First-principles data

r²SCAN predicts that InGa2P2As in No. 119 (biaxial ε_∥ = +2.4%, (001) plane) has an out-of-plane strain normal to (001) of -2.264 %.
r2SCAN+SOC gives NaCaLaBr6 in No. 143 (biaxial ε_∥ = -0.75%, (11-20) plane) a calculated band gap E_g of 3.4 eV.
OFR2 gives Sr4SeS5 in No. 8 (remark: doubtful) a CBM effective mass of 0.43 mₑ.
LDA+SOC predicts that Ti2Ir in No. 139 has an average DOS within approximately ±0.2 eV of the Fermi level of 0.447 states/eV per atom and a Fermi-surface average of v_F of 4.327 10⁵ m/s.